## (0001)-oriented Co2GeSi3 surface (R-3m, no. 166)
r2SCAN results
r2SCAN molecular adsorption energy of H2O: -0.13 eV

## Ru4ZnGa2Sn (P4/mmm), (112) surface
r2SCAN results
r2SCAN molecular adsorption energy of H2O: -0.48 eV

## (0001)-oriented Ta4Ag3Al4C2 surface (R3m, no. 160)
r2SCAN results
r2SCAN molecular adsorption energy of H2O: -0.29 eV

## Pd6AuHg (C2/m), (112) surface
r2SCAN results
r2SCAN molecular adsorption energy of H2O: -0.43 eV

## (110)-oriented HfNb2O6 surface (P42/mnm, no. 136)
r2SCAN results
r2SCAN molecular adsorption energy of H2O: -1.14 eV

## (100)-oriented Ga6Ge2BiAs3 surface (Cm, no. 8)
r2SCAN results
r2SCAN molecular adsorption energy of H2O: -0.59 eV

## (11-3)-oriented Ni4Pt5 surface (C2/m, no. 12)
r2SCAN results
r2SCAN molecular adsorption energy of H2O: -0.66 eV

## (111)-oriented LiMgMnIn12Ga2As16 surface (Fmm2, no. 42)
r2SCAN results
r2SCAN molecular adsorption energy of H2O: -1.14 eV